compound & symmetry & theory & remark & electron band mass [m_0] \\
\hline
In$_3$AlGaPAs$_4$ & C2, monoclinic & r²SCAN & - & 0.06 \\
Li$_5$CuO$_4$ & C2/m, monoclinic & GGA-PBEsol & - & 1.14 \\
Ba2Sc2Au2Te3Se3 & Pm & r²SCAN & - & 0.54 \\
Ag$_2$MnSiS$_4$ & I-42m, tetragonal & GGA-PBEsol & doubtful: two programs disagree under PBEsol & 1.94 \\
Sr$_5$Ca$_3$Ni$_2$S$_{12}$ & R32, rhombohedral & GGA-PBEsol & doubtful: the gap is so narrow that the bands may be inverted & 0.48 \\
LiBaAlF6 & P312 & LDA & - & 0.58 \\
Ca$_6$SeTe$_2$S$_3$ & C2, monoclinic & GLLB-SC & doubtful & 0.43 \\
LaSc$_3$N$_2$O$_3$ & Cm, monoclinic & r²SCAN & - & 1.02 \\